DFT results

rev-vdW-DF2 predicts that the loss of one F atom from adsorbed RhF5 to the Al/Rh-terminated RhAl(110) surface, leaving RhF4* and F* has a stretched Rh-F bond length in the TS geometry (bond breaking) of 2.70 Å, a ν‡ (magnitude of the imaginary frequency, fixed slab) of 56 cm-1, a net charge on the adsorbate at the saddle point (Bader partitioning) of -2.72 e and a ZPE correction to Ea,fwd of -0.01 eV.